When Ge_{Pb} (14-fold site) in Li8Pb3 [C2/m] (sublattice concentration 1/9) is calculated with r²SCAN, the electronic density of states near the Fermi level (within about 0.4 eV) is 0.218 states/eV per atom. When TaMnGe [P-62m] is calculated with GGA-PBEsol, the electronic density of states near the Fermi level (within about 0.4 eV) is 0.716 states/eV per atom, the spin polarisation of the electronic states near the Fermi level is 10.25 % and the maximum spin magnetic moment on a single atom is 0.751 μB. We ran r²SCAN on V_{Fe}^× in ZrFeRhGa [F-43m] (32-atom supercell) and found that its electronic density of states near the Fermi level (within about 0.4 eV) is 0.323 states/eV per atom. When V_{Au}^× (site 2 of 7) in SrPtAu11 [P-1] (26-atom supercell) is calculated with r²SCAN+SOC, the electronic density of states near the Fermi level (within about 0.4 eV) is 0.324 states/eV per atom.